Within optB86b-vdW, Si2CGe (Pmm2) (-2.25% strain along the [010] axis, no transverse cell relaxation) is found to have an electronic density of states near the Fermi level (within about 0.2 eV) of 0.087 states/eV per atom, an elastic strain energy of 5.066 meV per atom and a stress along the uniaxial loading direction (positive for tension) of -4.816 GPa.
TiWTa2 (Fm-3m) (cell parameters taken from Ta2WRu) was studied in LDA (VWN), where its electronic density of states near the Fermi level (within about 0.2 eV) equals 1.378 states/eV per atom.